First-principles data

## Ag$_2$NiMnO$_4$ [P2/m]
r2SCAN+U results
formation energy: -1.16 eV/atom

## In$_4$Sb$_2$Se$_9$ [P$\bar{3}$c1]
hybrid DFT (HSE06) results
formation energy: -0.42 eV/atom

## Nb$_3$N$_2$ [Immm]
DFT (r2SCAN) results
formation energy: -1.08 eV/atom

## Sc$_4$ZrN$_5$ [I4/m]
DFT (r2SCAN) results
formation energy: -2.17 eV/atom

## Zn$_2$TiO$_4$ [P4$_3$22]
DFT (r2SCAN) results
formation energy: -2.36 eV/atom
measured: formation enthalpy = -1649.8 kJ/mol (tetragonal, 298 K)

## Sb$_4$Te$_3$S$_3$ [R3m]
HSE06+D3 results
formation energy: -0.18 eV/atom

## Cd$_2$InBi$_5$ [Cm]
r2SCAN+rVV10 results
formation energy: 0.10 eV/atom

## In$_4$Te [I4/m]
r2SCAN+rVV10 results
formation energy: -0.07 eV/atom

## BaZn$_2$BeO$_4$ [I$\bar{4}$2m]
DFT (r2SCAN) results
formation energy: -2.12 eV/atom

## LiYCu$_2$Ge$_2$ [P$\bar{3}$m1]
DFT (r2SCAN) results
formation energy: -0.52 eV/atom

## Mg$_4$Fe$_3$GaO$_4$(BO$_3$)$_4$ [Pm]
r2SCAN+U results
formation energy: -2.53 eV/atom

## LiLaNdSbO$_6$ [P$\bar{1}$]
DFT (r2SCAN) results
formation energy: -2.85 eV/atom

## MgPdAu$_4$ [C2/m]
DFT (r2SCAN) results
formation energy: -0.33 eV/atom

## Li$_4$NH [I4$_1$/a]
hybrid DFT (HSE06) results
formation energy: -0.40 eV/atom

## ZrTi$_3$Ge$_4$O$_{12}$ [I4mm]
hybrid DFT (HSE06) results
formation energy: -2.23 eV/atom

## Mg$_7$SiN$_6$ [Ibam]
hybrid DFT (HSE06) results
formation energy: -0.84 eV/atom

## Ag₂ZnGeS₄ [Pc, no. 7]
DFT (r2SCAN) results
formation energy: -0.49 eV/atom
measured: Ag2ZnGeS4 (phase not stated): formation enthalpy = -449.2 kJ/mol, or -0.582 eV/atom (298 K)

## AgInGeS4 [I-4]
r2SCAN+rVV10 results
formation energy: -0.48 eV/atom

## matlockite-type SrBrF [P4/nmm]
DFT (r2SCAN) results
formation energy: -3.39 eV/atom

## Ba$_3$Ga$_3$N$_5$ [C2/c]
PBE0 results
formation energy: -0.57 eV/atom

## SrMg5Al2 [Immm]
DFT (r2SCAN) results
formation energy: -0.09 eV/atom

## BiMoO$_4$ [Pna2$_1$]
DFT (r2SCAN) results
formation energy: -1.78 eV/atom

## ThMnCo$_4$ [P$\bar{6}$m2]
DFT (r2SCAN) results
formation energy: -0.09 eV/atom

## TiNb$_5$C$_6$ [C2/m]
DFT (r2SCAN) results
formation energy: -0.71 eV/atom

## Ba8O7 [Fm-3m]
optB86b-vdW results
formation energy: -2.52 eV/atom

## Tl$_2$Mn$_3$S$_6$ [C2/m]
DFT (r2SCAN) results
formation energy: -0.75 eV/atom

## luberoite (Pt$_5$Se$_4$)
DFT (r2SCAN) results
formation energy: -0.38 eV/atom
measured: formation enthalpy = -242.7 kJ/mol (monoclinic, 298 K)

## α-GeSe
vdW-DF3-opt2 results
formation energy: -0.25 eV/atom
measured: formation enthalpy = -50.3 kJ/mol, or -0.261 eV/atom (298.15 K, fluorine combustion calorimetry)

## CaPt$_3$Ge [P4mm]
r2SCAN+rVV10 results
formation energy: -0.81 eV/atom

## Sc$_6$Sb$_5$Te [C2/m]
r2SCAN+rVV10 results
formation energy: -1.19 eV/atom

## Rh$_2$TeO$_6$ [P4$_2$/mnm]
r2SCAN+U results
formation energy: -1.08 eV/atom

## LuCu$_3$S$_3$ [R$\bar{3}$]
DFT (r2SCAN) results
formation energy: -0.98 eV/atom